formula & case & functional & first inflection point of the F K-edge with a full core hole [eV] & position of the first F K-edge XANES peak (full core hole) [eV] & full-core-hole (FCH) F 1s photoabsorption cross section at the lowest-energy peak [Mb] & position of the fluorine K-edge absorption maximum in the full core-hole (FCH) approximation [eV] \\
\hline
α-krypton difluoride & element: F, hole: whole & r²SCAN, with a whole hole & 682.0 & 682.4 & 0.844 & 682.4 \\